elementary reaction AlH(CH3)2* → AlH(CH3)* + CH3* on the Al-terminated (001) surface of θ-phase CuAl2 with iodine preadsorbed at 6.8 atoms/nm², slab cell with a surface area of 1.46 nm²
functional: r²SCAN+rVV10//rev-vdW-DF2
remark: this method puts whole depositions too far uphill; the surface itself rearranges; an adsorbed state may be short-lived
reaction energy relative to isolated adsorbed species, without coadsorbate interactions: -0.16 eV

SiH4* → SiH3* + H* on Rh(111) with 2.5 nm⁻² of preadsorbed N,N'-dimethylacetamidinate, 1.57 nm² cell, Me-amd: N,N'-dimethylacetamidinate
functional: RPBE//rev-vdW-DF2
remark: not checked against measurements; it may split as it lands; a bond is so stretched that an adsorbate may be little more than its pieces
reaction energy relative to isolated adsorbed species, without coadsorbate interactions: -1.80 eV

the reaction HCO* → CH* + O* on Al-terminated NiAl(100)
functional: optB88-vdW//rev-vdW-DF2
remark: not checked against measurements
reaction energy relative to isolated adsorbed species, without coadsorbate interactions: -1.11 eV

reaction Ru(EtCp)2* → Ru(EtCp)* + (EtCp)* on Al/Ru-terminated RuAl(110)
functional: rev-vdW-DF2
remark: this method puts whole depositions too far uphill
reaction energy relative to isolated adsorbed species, without coadsorbate interactions: -1.84 eV

hydroxylated monoclinic HfO2(-111), with 2.3 terminal OH and 2.3 bridging OH per nm², reaction O-H* + BBr3 → O-BBr2* + HBr (first ligand exchange), 1.31 nm² cell
functional: RPBE//r²SCAN+rVV10
remark: not checked against measurements
reaction energy from separated reactants to separated products: -0.36 eV
reaction energy from separated reactants to separated products at the most favorable site found: -1.21 eV

amorphous InGaZnO4 with a surface OH density of 6.9 nm⁻², reaction O-SiMe2(NMe2)* + H2O → O-SiMe2(OH)* + HNMe2 (co-reactant's ligand exchange; following O-H* + SiMe2(NMe2)2 → O-SiMe2(NMe2)* + HNMe2; the grafted Si is bonded to one O of the surface), A_cell = 1.16 nm²
functional: HSE06-D3(BJ)//r²SCAN+rVV10
remark: not checked against measurements; one patch of a glass that a learned potential made; the by-product is still bonded
reaction energy ΔEr before product desorption, referenced to the separated reactants: 0.31 eV

reaction ZrBr4* + Al* → ZrBr3* + AlBr* on Al-terminated D023-ZrAl3(110)
functional: optB88-vdW//rev-vdW-DF2
remark: this method puts whole depositions too far uphill
reaction energy relative to isolated adsorbed species, without coadsorbate interactions: 0.70 eV

the reaction NH* → H* + N* on Al/Co-terminated CoAl(110) precovered with 6.6 Al(CH3) per nm², 0.91 nm² cell
functional: RPBE//rev-vdW-DF2
remark: not checked against measurements; an adsorbed state may be short-lived
reaction energy relative to isolated adsorbed species, without coadsorbate interactions: 0.46 eV

isomerization of the cyclic adsorbate cyclo[CCCH2CHCCCHCH]* to ring-opened CCH2CHCCCHCHC* on Ir(100)
functional: RPBE//rev-vdW-DF2
remark: not checked against measurements
reaction energy relative to isolated adsorbed species, without coadsorbate interactions: -0.77 eV

bare hexagonal La2O3(0001), etch step *LaBr + *O + HBr(g) → *LaBr-Br + *O-H (HBr splitting its H-Br bond; once the site has reacted with 1 HBr), A_cell = 1.20 nm²
functional: RPBE//r²SCAN+rVV10
remark: not checked against measurements; other bonds change too
ΔEr for the best of the sites examined (separated reactants to product): -0.91 eV

reaction N2H4* → 2 NH2* on Ru(10-15) precovered with 2.2 tmm per nm², 1.35 nm² cell, tmm: trimethylenemethane
functional: r²SCAN+rVV10//rev-vdW-DF2
remark: not checked against measurements; the layer rearranges into a lower form than its reference; the layer has a lower arrangement that the search missed; the search may have missed a lower arrangement of the layer
reaction energy relative to isolated adsorbed species, without coadsorbate interactions: -2.53 eV

MoI2(a) → MoI(a) + I(a) on the Si-terminated (110) face of Mo5Si3
functional: optB88-vdW//rev-vdW-DF2
remark: this method puts whole depositions too far uphill
reaction energy relative to isolated adsorbed species, without coadsorbate interactions: 0.56 eV

the reaction TaCp2(NH)* → TaCp2* + NH* on N-terminated ε-TaN(10-11)
functional: RPBE//rev-vdW-DF2
remark: this method puts whole depositions too far uphill
reaction energy relative to isolated adsorbed species, without coadsorbate interactions: -0.59 eV

the reaction CH3CCC* → CH2CCC* + H* on Co/Si-terminated CoSi2(110)
functional: RPBE//rev-vdW-DF2
remark: not checked against measurements
reaction energy relative to isolated adsorbed species, without coadsorbate interactions: 0.50 eV

the reaction Hf(NH2)Cl4* → Hf(HCl)(NH)Cl3* on Hf/N-terminated HfN(100)
functional: r²SCAN+rVV10//rev-vdW-DF2
remark: this method puts whole depositions too far uphill
reaction energy relative to isolated adsorbed species, without coadsorbate interactions: 1.93 eV

fluorinated monoclinic ZrO2(001), with 7.5 bridging F per nm², etch step HF(g) → F (on 1 Zr) + H (on 1 O) (HF splitting its H-F bond, starting over Zr and O), 1.07 nm² cell
functional: r²SCAN+rVV10
remark: not checked against measurements
reaction energy from separated reactants to product: -1.52 eV